crystal	system	theory	remark	¹⁷O quadrupolar coupling constant C_Q [MHz]	EFG tensor asymmetry
low-density amorphous structure of InGaZnO4 at 5.24 grams per cubic centimetre	O atom (bonded to 1 In, 1 Ga and 2 Zn; 3.74 Å from the defect) at an O vacancy (charge +2; the missing O was bonded to 2 In and 2 Zn; nearest metals In at 2.4 Å, Zn at 2.4 Å, Zn at 2.5 Å, In at 2.7 Å and Ga at 3.4 Å)	DFT-r2SCAN	such values missed their lab check; a learned potential made the glass	3.22	0.40